Simulation summary

Formula, Case, Functional, Remark, Result
MoCl₄* → MoCl₃* + Cl* on Mo(110) precovered with 7.1 CH₃/nm², 1.12 nm² cell, RPBE//rev-vdW-DF2, -, "E_TS relative to the gas-phase reactant 1.31 eV; TS energy shift, covered minus clean surface, gas-referenced 4.74 eV"
decomposition of surface-bound O₂ to 2 surface-bound oxygen atoms on Ru(0001) already carrying 11.8 O per nm², 1.02 nm² cell, rev-vdW-DF2, this method missed its lab check on clean surfaces' barriers; any barrier to entering the layer is left out, E_TS relative to the gas-phase reactant -0.91 eV